Ti₂NiSi₂ (P4/mbm, tetragonal) by DFT-r2SCAN -> volume per atom 13.7 Å^3/atom
W₂MoSi₆ (C222, orthorhombic) by DFT-r2SCAN -> volume per atom 13.3 Å^3/atom